According to GGA-PBEsol, randomly placed Ge atoms on Al sites in Al in Fm-3m (5.8 per 100 lattice sites) has a smallest nearest-neighbour separation between germanium atoms of 3.00 Å, a closest Ge···Al contact of 2.77 Å and a smallest nearest-neighbour separation between aluminum atoms of 2.80 Å.